Calculated properties

With r2SCAN+rVV10, we obtain for monoclinic Ba5I4Pd [C2/m] a magnitude of the Ba spin magnetic moment with spin-orbit coupling of 0.12 Bohr magnetons.
With r²SCAN, we obtain for TaNb6Sb [Pm-3] a partial DOS of Ta 5d states at EF per eV and Ta atom of 0.41, a partial DOS of Nb 4d states at EF per eV and Nb atom of 0.45, a partial DOS of Sb 5s states at EF per eV and Sb atom of 0.007 and a partial DOS of Sb 5p states at EF per eV and Sb atom of 0.022.